[r²SCAN+rVV10] monoclinic CsRbSb2Se4 (C2): hole effective mass at 19° from the c axis = 2.0 m_0, b-axis hole mass mh,b = 4.0 m_0, hole eff. mass (19° from bc-plane normal) = 6.2 m_0
[r²SCAN+U] monoclinic CuRu2O6 (C2): Ru–O nearest-neighbor distance = 1.89 Å, Cu–O nearest-neighbor distance = 1.93 Å
[r²SCAN] tetragonal Mg3Pt12In (P4/mmm): average Bader volume of Mg = 4.9 Å3, average Bader volume of Pt = 18.3 Å3, average Bader volume of In = 12.7 Å3
[r²SCAN+rVV10] Gd6RhCl10 (P-1): zz component of the Rh electric-field-gradient tensor in its principal axis system = 17.8 ×10²¹ V/m², Rh quadrupolar asymmetry parameter ηQ = 0.56
[r²SCAN] cubic Li2MgIr (P-43m): cell volume per atom = 14.6 A^3/atom
[r²SCAN+rVV10] orthorhombic La2SnBi5 (Cmmm) (remark: metallic, and in good metals electrons carry most of the heat): bulk modulus divided by modulus of rigidity = 4.17, compressional wave velocity = 2.79 km/s, transverse sound velocity = 1.19 km/s, mean acoustic wave velocity = 1.34 km/s, Debye temperature (ΘD) = 128 K, theoretical minimum κL = 0.30 W/(m K)
[r²SCAN+rVV10] K3AcPu2Te6 (C2/m): average Bader volume of K = 22.6 Å3, average Bader volume of Ac = 27.4 Å3, average Bader volume of Pu = 23.8 Å3, average Bader volume of Te = 52.2 Å3
[r²SCAN+rVV10] monoclinic Ba6Te3SI2 (C2/m): average net Bader charge per Ba atom = 1.32 e, average net Bader charge per Te atom = -1.49 e, average net Bader charge per S atom = -1.57 e, average net Bader charge per I atom = -0.92 e